Computed values

Cd3SeS2 (Fdd2)
functional: r2SCAN+rVV10
energy above hull: 5 meV/atom
cohesive energy: 2.90 eV/atom
density: 5.09 g/cm³